Relaxed structures from a DFT study of these cases:
- a 2-atom Ti cluster on monolayer 1T-PtSe2
- a single Ti adatom on monolayer 1T-PtSe2
- a 3-atom Ti cluster on monolayer 1T-PtSe2

They can include metastable forms and reference structures, such as a clean host or a free molecule. Learned potentials proposed many of the starting structures, and made any amorphous part.

A slab (Pt16Se32Ti), relaxed in r2SCAN+rVV10:
49
Lattice="14.7368 0 0 7.3684 12.7624 0 0 0 21.2" pbc="T T F"
Pt 11.055 5.83 1.497
Se 8.783 5.16 1.69
Se 13.325 5.155 1.69
Se 3.684 2.103 2.026
Se 7.349 2.091 2.026
Se 14.759 2.089 2.029
Se 11.054 2.167 1.993
Se 5.493 5.348 2.039
Se 16.613 5.346 2.04
Se 11.051 8.635 1.959
Se 7.356 8.547 2.072
Se 14.747 8.545 2.071
Se 18.42 8.537 2.086
Se 9.207 11.664 2.098
Se 12.896 11.664 2.095
Se 16.574 11.712 2.067
Se 20.268 11.712 2.069
Pt 1.853 3.193 3.343
Pt 5.516 3.193 3.34
Pt 9.183 3.231 3.279
Pt 12.924 3.229 3.281
Pt 7.326 6.391 3.335
Pt 14.779 6.39 3.337
Pt 7.367 0.006 3.395
Pt 11.053 0.04 3.361
Pt 14.737 0.005 3.401
Pt 18.421 6.402 3.398
Pt 9.206 9.57 3.433
Pt 12.898 9.57 3.431
Pt 16.582 9.598 3.411
Pt 20.257 9.598 3.413
Pt 11.052 12.759 3.393
Ti 11.054 6.804 3.671
Se 7.362 4.261 4.641
Se 11.053 4.336 4.596
Se 14.744 4.26 4.643
Se 1.848 1.088 4.7
Se 5.521 1.088 4.697
Se 9.228 1.127 4.676
Se 12.876 1.126 4.679
Se 3.685 4.253 4.687
Se 5.516 7.464 4.739
Se 16.589 7.465 4.738
Se 11.053 10.646 4.749
Se 18.419 10.687 4.727
Se 7.353 10.651 4.756
Se 14.75 10.652 4.751
Se 9.033 7.473 4.876
Se 13.073 7.476 4.877

A slab (Pt16Se32Ti), relaxed in PBEsol:
49
Lattice="14.8016 0 0 7.4008 12.8186 0 0 0 21.2933" pbc="T T F"
Pt 11.101 5.91 1.553
Se 8.838 5.189 1.741
Se 13.365 5.189 1.741
Se 11.101 2.192 2.044
Se 11.101 8.662 1.966
Se 3.7 2.107 2.072
Se 7.389 2.107 2.074
Se 14.814 2.107 2.073
Se 5.531 5.363 2.078
Se 16.672 5.363 2.078
Se 7.394 8.578 2.114
Se 14.808 8.578 2.114
Se 18.502 8.576 2.123
Se 9.251 11.699 2.138
Se 12.951 11.699 2.138
Se 16.647 11.764 2.107
Se 20.357 11.764 2.107
Pt 9.229 3.256 3.305
Pt 12.973 3.256 3.305
Pt 0.003 0.002 3.407
Pt 7.398 0.002 3.407
Pt 11.101 0.044 3.369
Pt 1.859 3.205 3.356
Pt 5.542 3.205 3.356
Pt 7.361 6.419 3.358
Pt 14.842 6.419 3.358
Pt 18.502 6.426 3.4
Pt 9.256 9.593 3.448
Pt 12.947 9.593 3.448
Pt 16.655 9.639 3.421
Pt 20.35 9.639 3.42
Pt 11.101 12.805 3.403
Ti 11.101 6.909 3.721
Se 7.393 4.281 4.634
Se 14.809 4.281 4.634
Se 11.101 4.387 4.583
Se 1.857 1.086 4.679
Se 5.543 1.086 4.679
Se 9.268 1.132 4.658
Se 12.935 1.132 4.658
Se 3.7 4.272 4.665
Se 5.535 7.496 4.717
Se 16.667 7.496 4.717
Se 7.392 10.692 4.731
Se 11.101 10.681 4.737
Se 14.81 10.692 4.732
Se 18.502 10.736 4.701
Se 9.046 7.513 4.894
Se 13.156 7.513 4.894

A slab (Pt16Se32Ti), relaxed in rev-vdW-DF2:
49
Lattice="14.8747 0 0 7.4374 12.8819 0 0 0 21.3984" pbc="T T F"
Pt 11.156 5.878 1.529
Se 8.86 5.205 1.713
Se 13.451 5.205 1.713
Se 11.156 2.193 2.025
Se 11.156 8.718 1.968
Se 3.719 2.122 2.059
Se 7.417 2.112 2.058
Se 14.895 2.112 2.058
Se 5.547 5.395 2.07
Se 16.765 5.395 2.069
Se 7.427 8.625 2.1
Se 14.885 8.625 2.1
Se 18.593 8.618 2.116
Se 9.295 11.769 2.126
Se 13.017 11.769 2.126
Se 16.73 11.822 2.098
Se 20.457 11.822 2.098
Pt 9.269 3.265 3.313
Pt 13.042 3.266 3.313
Pt 0.002 0.004 3.429
Pt 7.435 0.004 3.429
Pt 11.156 0.043 3.392
Pt 1.869 3.223 3.376
Pt 5.568 3.223 3.376
Pt 7.397 6.452 3.369
Pt 14.915 6.452 3.369
Pt 18.593 6.462 3.43
Pt 16.737 9.688 3.442
Pt 20.45 9.688 3.442
Pt 11.156 12.875 3.425
Pt 9.297 9.653 3.462
Pt 13.015 9.653 3.462
Ti 11.156 6.896 3.7
Se 11.156 4.399 4.621
Se 1.865 1.096 4.732
Se 5.572 1.096 4.732
Se 9.315 1.139 4.71
Se 12.997 1.14 4.71
Se 3.719 4.294 4.721
Se 7.431 4.302 4.678
Se 14.88 4.302 4.678
Se 5.568 7.535 4.772
Se 16.744 7.536 4.772
Se 7.427 10.748 4.785
Se 11.156 10.741 4.785
Se 14.885 10.748 4.785
Se 18.593 10.788 4.758
Se 9.118 7.541 4.914
Se 13.194 7.541 4.914

A slab (Pt16Se32Ti2), relaxed in r2SCAN+rVV10:
50
Lattice="14.7368 0 0 7.3684 12.7624 0 0 0 21.2" pbc="T T F"
Se 10.446 1.797 1.223
Se 6.866 1.909 1.603
Se 16.122 11.373 1.591
Pt 12.537 2.89 1.704
Se 12.691 11.586 1.936
Se 9.337 5.336 2.041
Se 5.556 5.353 2.027
Se 18.465 8.516 2.022
Se 20.34 11.805 2.038
Se 3.562 2.168 2.103
Se 11.002 8.403 2.135
Se 14.705 8.387 2.098
Se 7.402 8.527 2.064
Se 9.096 11.706 2.134
Se 14.887 2.208 2.174
Se 13.044 5.373 2.196
Se 16.647 5.362 2.232
Pt 9.018 3.078 2.901
Pt 18.213 12.646 2.883
Pt 14.564 12.666 3.068
Pt 5.518 3.182 3.289
Pt 7.435 6.375 3.342
Pt 16.563 9.572 3.28
Pt 20.289 9.632 3.337
Pt 3.787 6.443 3.437
Pt 12.856 9.529 3.37
Pt 9.195 9.562 3.442
Pt 10.994 12.755 3.373
Pt 14.73 0.09 3.531
Pt 11.127 6.33 3.531
Pt 1.931 3.287 3.631
Pt 14.862 6.425 3.629
Ti 11.254 2.21 3.702
Ti 13.726 3.703 4.022
Se 9.062 0.982 4.343
Se 7.492 4.146 4.492
Se 18.386 10.801 4.476
Se 5.54 1.04 4.582
Se 14.722 10.662 4.576
Se 9.227 7.402 4.75
Se 5.633 7.51 4.691
Se 11.057 10.641 4.717
Se 7.337 10.671 4.747
Se 3.904 4.324 4.804
Se 12.946 7.507 4.848
Se 16.756 7.613 4.806
Se 1.918 1.081 4.85
Se 13.223 1.429 5.095
Se 11.52 4.343 5.085
Se 15.381 4.633 5.404

A slab (Pt16Se32Ti2), relaxed in PBEsol:
50
Lattice="14.8016 0 0 7.4008 12.8186 0 0 0 21.2933" pbc="T T F"
Se 10.51 1.809 1.238
Se 6.923 1.928 1.673
Pt 12.597 2.929 1.701
Se 16.214 11.44 1.662
Se 12.758 11.644 1.993
Se 3.575 2.168 2.146
Se 5.576 5.375 2.076
Se 9.38 5.365 2.083
Se 14.764 8.428 2.139
Se 7.433 8.563 2.113
Se 18.543 8.55 2.072
Se 20.437 11.854 2.083
Se 14.934 2.215 2.204
Se 13.09 5.393 2.213
Se 11.049 8.441 2.184
Se 9.134 11.756 2.185
Se 16.718 5.382 2.263
Pt 9.064 3.091 2.894
Pt 18.3 12.708 2.881
Pt 14.64 12.728 3.108
Pt 5.536 3.196 3.312
Pt 16.634 9.608 3.304
Pt 7.465 6.401 3.359
Pt 12.912 9.57 3.391
Pt 20.376 9.673 3.355
Pt 11.04 12.811 3.394
Pt 14.788 0.092 3.548
Pt 11.175 6.352 3.545
Pt 3.796 6.466 3.454
Pt 9.234 9.603 3.463
Pt 1.924 3.3 3.639
Pt 14.919 6.439 3.634
Ti 11.326 2.235 3.683
Ti 13.804 3.729 4.013
Se 9.122 0.997 4.322
Se 7.526 4.156 4.467
Se 18.461 10.851 4.455
Se 5.56 1.046 4.579
Se 14.786 10.704 4.573
Se 9.266 7.43 4.737
Se 5.653 7.539 4.679
Se 7.366 10.717 4.736
Se 11.104 10.685 4.709
Se 1.912 1.093 4.836
Se 3.902 4.34 4.791
Se 13.003 7.524 4.831
Se 16.815 7.628 4.791
Se 13.286 1.46 5.072
Se 11.592 4.354 5.061
Se 15.467 4.666 5.388

A slab (Pt16Se32Ti2), relaxed in rev-vdW-DF2:
50
Lattice="14.8747 0 0 7.4374 12.8819 0 0 0 21.3984" pbc="T T F"
Se 10.534 1.807 1.227
Se 6.935 1.928 1.644
Se 16.275 11.482 1.631
Pt 12.644 2.917 1.699
Se 12.817 11.699 1.974
Se 3.6 2.186 2.137
Se 5.607 5.402 2.063
Se 9.421 5.39 2.064
Se 14.844 8.472 2.131
Se 7.47 8.605 2.096
Se 18.636 8.595 2.058
Se 20.533 11.91 2.062
Se 15.018 2.233 2.195
Se 13.166 5.42 2.211
Se 11.108 8.486 2.165
Se 9.185 11.816 2.165
Se 16.803 5.412 2.26
Pt 9.109 3.11 2.923
Pt 18.391 12.769 2.906
Pt 14.706 12.788 3.114
Pt 5.571 3.212 3.33
Pt 16.72 9.662 3.321
Pt 7.504 6.435 3.375
Pt 12.977 9.618 3.408
Pt 20.479 9.722 3.371
Pt 11.097 12.875 3.411
Pt 3.82 6.502 3.473
Pt 9.281 9.652 3.474
Pt 14.863 0.093 3.557
Pt 11.232 6.385 3.555
Ti 11.369 2.237 3.706
Pt 1.941 3.318 3.664
Pt 14.998 6.477 3.661
Ti 13.862 3.743 4.033
Se 9.16 0.998 4.374
Se 7.568 4.183 4.524
Se 18.56 10.907 4.509
Se 5.592 1.051 4.626
Se 14.86 10.761 4.62
Se 5.685 7.579 4.728
Se 3.934 4.364 4.843
Se 9.316 7.469 4.781
Se 16.909 7.677 4.844
Se 11.159 10.739 4.755
Se 7.406 10.774 4.779
Se 1.925 1.094 4.883
Se 13.065 7.567 4.88
Se 13.344 1.463 5.111
Se 11.643 4.37 5.101
Se 15.518 4.674 5.442

A slab (Pt16Se32Ti3, net moment 2 μB), relaxed in r2SCAN+rVV10:
51
Lattice="14.7368 0 0 7.3684 12.7624 0 0 0 21.2" pbc="T T F"
Se 7.368 1.187 0.29
Pt 6.011 2.924 1.355
Pt 8.728 2.923 1.355
Se 12.432 11.666 1.849
Se 17.042 11.666 1.852
Se 3.598 2.208 2.045
Se 14.738 8.512 2.031
Se 11.14 2.205 2.052
Se 5.519 5.274 2.065
Se 9.216 5.278 2.06
Se 10.96 8.411 2.128
Se 18.514 8.41 2.131
Pt 14.737 12.268 2.148
Se 12.925 5.361 2.243
Se 16.546 5.362 2.242
Se 7.369 8.456 2.17
Se 9.14 11.729 2.183
Se 20.335 11.726 2.185
Se 14.735 2.214 2.295
Ti 7.368 1.784 3.304
Pt 12.818 9.621 3.286
Pt 16.656 9.62 3.288
Pt 7.368 6.278 3.444
Pt 3.619 0.08 3.463
Pt 11.12 0.077 3.467
Pt 14.736 6.485 3.525
Pt 5.553 9.561 3.482
Pt 9.185 9.563 3.479
Pt 14.737 0.046 3.57
Pt 12.916 3.283 3.639
Pt 16.556 3.282 3.636
Pt 11.071 6.37 3.566
Pt 18.399 6.369 3.568
Ti 4.952 3.411 3.811
Ti 9.781 3.42 3.807
Se 14.737 10.936 4.23
Se 11.054 10.676 4.726
Se 18.421 10.673 4.729
Se 7.367 4.08 4.777
Se 5.568 7.409 4.804
Se 9.166 7.412 4.803
Se 12.905 7.621 4.785
Se 16.566 7.619 4.788
Se 7.369 10.643 4.83
Se 1.845 1.12 4.905
Se 12.894 1.119 4.907
Se 5.427 1.198 4.886
Se 9.314 1.204 4.883
Se 14.737 4.416 4.967
Se 3.36 4.494 5.259
Se 11.375 4.498 5.258

A slab (Pt16Se32Ti3, net moment 0.5 μB), relaxed in PBEsol:
51
Lattice="14.8016 0 0 7.4008 12.8186 0 0 0 21.2933" pbc="T T F"
Se 7.4 1.2 0.327
Pt 6.029 2.909 1.398
Pt 8.773 2.909 1.398
Se 12.502 11.719 1.894
Se 17.101 11.72 1.895
Se 3.643 2.224 2.118
Se 11.158 2.224 2.119
Se 5.545 5.28 2.094
Se 9.256 5.28 2.093
Se 14.802 8.553 2.082
Se 11.014 8.45 2.171
Se 18.59 8.45 2.171
Se 7.401 8.494 2.208
Se 9.175 11.776 2.225
Se 20.428 11.775 2.225
Pt 14.802 12.357 2.194
Se 14.802 2.225 2.342
Se 12.979 5.381 2.285
Se 16.624 5.381 2.285
Ti 7.401 1.843 3.318
Pt 12.88 9.662 3.305
Pt 16.724 9.662 3.305
Pt 7.401 6.303 3.447
Pt 3.634 0.071 3.48
Pt 11.167 0.071 3.481
Pt 14.802 6.508 3.535
Pt 5.577 9.601 3.49
Pt 9.225 9.601 3.49
Pt 14.802 0.048 3.587
Pt 11.118 6.392 3.578
Pt 18.485 6.393 3.579
Pt 12.962 3.298 3.656
Pt 16.642 3.298 3.656
Ti 4.969 3.524 3.849
Ti 9.831 3.526 3.849
Se 14.802 10.983 4.224
Se 11.096 10.71 4.71
Se 18.507 10.71 4.711
Se 5.444 1.246 4.81
Se 9.357 1.247 4.81
Se 7.4 4.082 4.755
Se 5.593 7.439 4.778
Se 9.209 7.44 4.777
Se 12.965 7.647 4.773
Se 16.638 7.647 4.773
Se 7.401 10.686 4.81
Se 1.857 1.126 4.891
Se 12.945 1.126 4.892
Se 14.801 4.433 4.949
Se 3.335 4.546 5.276
Se 11.467 4.546 5.276

A slab (Pt16Se32Ti3, net moment 0.5 μB), relaxed in rev-vdW-DF2:
51
Lattice="14.8747 0 0 7.4374 12.8819 0 0 0 21.3984" pbc="T T F"
Se 7.437 1.174 0.262
Pt 6.064 2.899 1.369
Pt 8.81 2.898 1.369
Se 12.553 11.774 1.871
Se 17.196 11.774 1.871
Se 3.638 2.238 2.102
Se 11.236 2.238 2.103
Se 5.567 5.298 2.086
Se 9.309 5.298 2.085
Se 14.875 8.595 2.068
Se 7.437 8.54 2.195
Se 11.069 8.492 2.162
Se 18.681 8.492 2.162
Se 9.212 11.835 2.215
Se 20.537 11.835 2.215
Pt 14.875 12.41 2.179
Se 14.875 2.243 2.343
Se 13.047 5.411 2.29
Se 16.703 5.411 2.29
Ti 7.438 1.835 3.31
Pt 12.943 9.716 3.322
Pt 16.806 9.716 3.322
Pt 3.648 0.072 3.492
Pt 11.227 0.072 3.493
Pt 7.438 6.335 3.46
Pt 5.606 9.65 3.511
Pt 9.269 9.65 3.511
Pt 14.875 0.05 3.613
Pt 11.176 6.432 3.608
Pt 18.574 6.432 3.608
Pt 14.875 6.548 3.567
Pt 13.031 3.319 3.693
Pt 16.718 3.319 3.693
Ti 4.989 3.521 3.843
Ti 9.885 3.523 3.843
Se 14.875 11.052 4.263
Se 5.485 1.244 4.839
Se 9.39 1.245 4.839
Se 7.437 4.096 4.776
Se 5.625 7.479 4.829
Se 9.25 7.479 4.829
Se 13.036 7.704 4.835
Se 16.714 7.704 4.835
Se 11.152 10.77 4.758
Se 18.597 10.77 4.758
Se 1.867 1.129 4.948
Se 13.008 1.129 4.949
Se 7.437 10.74 4.865
Se 14.874 4.467 5.025
Se 3.386 4.555 5.321
Se 11.489 4.555 5.321
